First-principles data

Compound  Symmetry  Case  Method  Result
AlB2-type magnesium diboride  -  -1.6% uniaxial strain parallel to [0001]  CHGNet 0.3.0 (machine-learned potential)  strain energy 1.103 meV per atom; uniaxial normal stress (compression negative) -1.898 GPa
rhombohedral B2PSb  #160  +1% biaxial strain parallel to (0001)  revPBE+D3(BJ)+SOC  strain energy 2.792 meV per atom; mean in-plane normal stress in the tension-positive convention 3.140 GPa
MgZn2O3  I-4m2  +2% biaxial strain in the (100) plane, other dimensions held  rigid-ion Morse (force field)  strain energy 8.886 meV per atom; mean in-plane normal stress in the tension-positive convention 5.768 GPa
wurtzite CdS  P63mc  +1.5% biaxial strain in the (0001) plane, other dimensions held  GGA-PBE  strain energy 2.671 meV per atom; mean in-plane normal stress in the tension-positive convention 1.768 GPa
GaAlP2  P-4m2  +2% biaxial strain in the (001) plane, other dimensions held  GFN1-xTB (tight binding)  strain energy 8.210 meV per atom; mean in-plane normal stress in the tension-positive convention 2.859 GPa
zinc-blende AlP  F-43m  +3.6% shear strain between [110] and [001]  MACE-MPA-0 (machine-learned potential)  strain energy 5.248 meV per atom; shear stress σ_s 2.250 GPa
2H-SiGe  -  biaxially strained by -2.4% in the (0001) plane, cell otherwise fixed  SevenNet-0 (machine-learned potential)  strain energy 14.61 meV per atom; mean in-plane normal stress in the tension-positive convention -4.723 GPa
B3 beryllium telluride  -  +2% uniaxial strain parallel to [111]  GFN1-xTB (tight binding)  strain energy 4.606 meV per atom; uniaxial normal stress (compression negative) 3.424 GPa
wurtzite AlN  P63mc  +1.5% uniaxial strain along [11-20]  PET-MAD-S 1.6 (machine-learned potential)  strain energy 2.391 meV per atom; uniaxial normal stress (compression negative) 4.813 GPa
zinc-blende indium phosphide  -  +1.5% biaxial strain parallel to (001)  GFN1-xTB (tight binding)  strain energy 2.810 meV per atom; mean in-plane normal stress in the tension-positive convention 1.124 GPa
delafossite copper aluminum oxide  #166  -1% biaxial strain parallel to (0001)  PET-OMat-S (machine-learned potential)  strain energy 2.174 meV per atom; mean in-plane normal stress in the tension-positive convention -3.492 GPa
cubic boron phosphide  -  -0.5% uniaxial strain parallel to [110]  GFN1-xTB (tight binding)  strain energy 0.304 meV per atom; uniaxial normal stress (compression negative) -1.655 GPa
tetragonal lead titanate  #99  -3% biaxial strain parallel to (001)  PET-OMat-S (machine-learned potential)  strain energy 14.11 meV per atom; mean in-plane normal stress in the tension-positive convention -5.523 GPa
alpha-Ti  P63/mmc  +1.5% biaxial strain in the (0001) plane  MEAM (force field)  strain energy 4.861 meV per atom; mean in-plane normal stress in the tension-positive convention 2.900 GPa
TiP-type zirconium monoarsenide  #194  +2% biaxial strain parallel to (0001)  PET-MAD-S 1.6 (machine-learned potential)  strain energy 6.745 meV per atom; mean in-plane normal stress in the tension-positive convention 2.696 GPa
wurtzite zinc oxide  -  biaxially strained by -1.5% in the (0001) plane, cell otherwise fixed  GGA-PBEsol  strain energy 7.024 meV per atom; mean in-plane normal stress in the tension-positive convention -5.162 GPa
orthorhombic TiMoN2  #44  -2.4% biaxial strain parallel to (001)  PET-MAD-S 1.6 (machine-learned potential)  strain energy 22.20 meV per atom; mean in-plane normal stress in the tension-positive convention -15.45 GPa
orthorhombic sodium nitrite  #44  under +0.75% shear between [010] and [100]  r²SCAN  strain energy 0.033 meV per atom; shear stress σ_s 0.071 GPa
trigonal silicon carbide  #156  biaxially strained by +1.5% in the (0001) plane, cell otherwise fixed  r2SCAN+D4  strain energy 8.309 meV per atom; mean in-plane normal stress in the tension-positive convention 8.391 GPa
trigonal GaAlN2  #156  +3% biaxial strain parallel to (0001)  PET-OMAD-S (machine-learned potential)  strain energy 25.04 meV per atom; mean in-plane normal stress in the tension-positive convention 11.56 GPa
rhombohedral carbon  #166  -4.5% biaxial strain parallel to (0001)  GFN1-xTB (tight binding)  strain energy 184.4 meV per atom; mean in-plane normal stress in the tension-positive convention -83.60 GPa
rhombohedral InGaN2  #166  [0001] axis strained by +3%, remaining dimensions unchanged  GFN1-xTB (tight binding)  strain energy 5.978 meV per atom; uniaxial normal stress (compression negative) 4.974 GPa
zinc-blende ZnS  F-43m  +1% biaxial strain in the (001) plane  PBEsol+D3  strain energy 1.080 meV per atom; mean in-plane normal stress in the tension-positive convention 0.810 GPa
hexagonal sodium phosphide  -  biaxially strained by +2% in the (0001) plane, cell otherwise fixed  PBEsol+D3(BJ)  strain energy 4.385 meV per atom; mean in-plane normal stress in the tension-positive convention 1.563 GPa
B2NAs  P-4m2  -1.5% uniaxial strain along [110]  PET-OMat-S (machine-learned potential)  strain energy 1.809 meV per atom; uniaxial normal stress (compression negative) -4.068 GPa
B1 lead sulfide  -  +3.6% biaxial strain parallel to (001)  GGA-PBE  strain energy 25.86 meV per atom; mean in-plane normal stress in the tension-positive convention 3.887 GPa
rock-salt strontium selenide  -  +1.5% uniaxial strain parallel to [001]  PET-OMAD-S (machine-learned potential)  strain energy 1.853 meV per atom; uniaxial normal stress (compression negative) 1.297 GPa
fluorite-type nickel disilicide  -  under +4.5% shear between [001] and [110]  GFN1-xTB (tight binding)  strain energy 2.064 meV per atom; shear stress σ_s 0.733 GPa
zinc-blende boron nitride  -  -3% biaxial strain parallel to (110)  PET-MAD-S 1.6 (machine-learned potential)  strain energy 34.13 meV per atom; mean in-plane normal stress in the tension-positive convention -32.77 GPa
CaF2  Fm-3m  +3% biaxial strain in the (001) plane  GGA-PBEsol  strain energy 12.02 meV per atom; mean in-plane normal stress in the tension-positive convention 5.109 GPa
hexagonal SiSn  #187  -1.6% biaxial strain parallel to (0001)  TPSS  strain energy 6.469 meV per atom; mean in-plane normal stress in the tension-positive convention -2.400 GPa
rock-salt sodium chloride  #225  -1.6% uniaxial strain parallel to [110]  PET-OMat-S (machine-learned potential)  strain energy 0.651 meV per atom; uniaxial normal stress (compression negative) -0.569 GPa